Computed values

clean Si(001)-(2×1) surface, band of the antisymmetric C-H stretch of CH3 bonded to Si (2 modes per cell) at the reacting site after the step SiH3CH3(g) → SiH2CH3* + H* (at neighbouring atoms of two dimers in one row (bare Si and bare Ge)), slab model with a cell area of 2.4 nm² by r²SCAN+rVV10 (remark: not checked against measurements; this method's intensities are noisy on Si and Ge, and weak ones by twofold or more; the product may have lower forms) -> infrared band strength per cell for out-of-plane polarisation 3.1 km/mol
SiO2(101) (α-cristobalite, 4.9 single silanols/nm²), band of the O-H stretch of OH bonded to Hf (the highest in wavenumber of 3 such; one mode per cell) at the reacting site before the step Hf-O-H* + HfCl4 → Hf-O-HfCl3* + HCl (earlier: HfCl4 binds at O-H and loses Cl as HCl, then H2O replaces the grafted group's Cl with OH, releasing HCl (three times)), slab model with a cell area of 1.6 nm² by PBEsol (remark: not checked against measurements) -> infrared band strength per cell for out-of-plane polarisation 110 km/mol